Q: What does r²SCAN give for cubic spinel Zn2GeO4 in Fd-3m (at 300 K)?
A: The median mean free path of heat carriers is 70 nm, the κ-weighted median phonon speed is 3.7 km s⁻¹ and the median lifetime of heat-carrying phonons is 14 ps.

Q: What does r²SCAN give for Lu15ScO24 in C2, monoclinic (evaluated at temperature T = 300 K)?
A: The median mean free path of heat carriers is 160 nm, the κ-weighted median phonon speed is 2.6 km s⁻¹ and the median lifetime of heat-carrying phonons is 43 ps.

Q: What does r²SCAN give for PbUO4 in Pbcm, orthorhombic (evaluated at temperature T = 300 K)?
A: The median mean free path of heat carriers is 1.9 nm, the κ-weighted median phonon speed is 1.7 km s⁻¹ and the median lifetime of heat-carrying phonons is 1.3 ps.

Q: What does r²SCAN give for Y3O2F5 in Pnma, orthorhombic (evaluated at temperature T = 300 K)?
A: The median mean free path of heat carriers is 14 nm, the κ-weighted median phonon speed is 2.8 km s⁻¹ and the median lifetime of heat-carrying phonons is 4.9 ps.